Computed values

At the r²SCAN linear response, Monte Carlo level, Cr(SeO$_{3}$)$_{2}$ (P2$_{1}$/c, No. 14) (transition: Curie) shows a T$_{C}$ (linear response) of 92 K. According to PBE linear response, Monte Carlo, LiMnNiSi (F$\bar{4}$3m, No. 216) (transition: Curie) has a T$_{C}$ (linear response) of 1045 K. According to r²SCAN+U linear response, Monte Carlo, La$_{2}$MnFeO$_{6}$ (P$\bar{1}$, No. 2) (transition: Curie) has a T$_{C}$ (linear response) of 299 K. At the r²SCAN linear response, Monte Carlo level, Rb$_{2}$CoFeO$_{4}$ (Pc, No. 7) (transition: Curie) shows a T$_{C}$ (linear response) of 914 K. According to PBE linear response, Monte Carlo, Co5Pt (R32) (transition: Curie) has a T$_{C}$ (linear response) of 1471 K. According to r²SCAN linear response, Monte Carlo, CsFeO2 (Cc) (transition: Curie) has a T$_{C}$ (linear response) of 1048 K. At the r²SCAN linear response, Monte Carlo level, TiVF$_{6}$ (R$\bar{3}$, No. 148) (transition: Curie) shows a T$_{C}$ (linear response) of 225 K. At the PBE linear response, Monte Carlo level, VFe$_{2}$ (I4/mmm, No. 139) (transition: Curie) shows a T$_{C}$ (linear response) of 1265 K. At the r²SCAN linear response, Monte Carlo level, MnSI (Pmmn) (transition: Curie) shows a T$_{C}$ (linear response) of 411 K. At the PBE+U linear response, Monte Carlo level, Co$_{3}$F$_{8}$ (Cmmm, No. 65) (transition: Curie) shows a T$_{C}$ (linear response) of 155 K. At the PBE linear response, Monte Carlo level, Fe$_{3}$Ni (R$\bar{3}$m, No. 166) (transition: Curie) shows a T$_{C}$ (linear response) of 1012 K. According to PBE linear response, Monte Carlo, Fe$_{3}$PdN (Pm$\bar{3}$m, No. 221) (transition: Curie) has a T$_{C}$ (linear response) of 693 K.